DFT results

## Ca₄Cu₃Si (No. 25)
DFT (r2SCAN) results
imaginary part of the dielectric constant due to interband transitions at 3 eV: 7.0
imaginary part of the dielectric constant due to interband transitions at 5 eV: 4.0

## ScCo2B4 (Immm)
DFT (r2SCAN) results
imaginary part of the dielectric constant due to interband transitions at 3 eV: 14
imaginary part of the dielectric constant due to interband transitions at 5 eV: 8.9